{"compound": "TiFeOsSi", "space_group": "P4/nmm", "system": "temperature: 300", "method": "Boltzmann equation in PET-OMat, on a structure that the potential relaxed and DFT didn't", "off-diagonal share of the lattice thermal conductivity at 300 K in an MLIP-based BTE calculation [%]": 1, "fraction of the scattering of heat-carrying phonons arising from four-phonon (4ph) processes at 300 K in a Boltzmann transport calculation with a machine learning interatomic potential (MLIP) [%]": 4, "Λ50 at 300 K (phonon BTE, MLIP) [nm]": 24.2}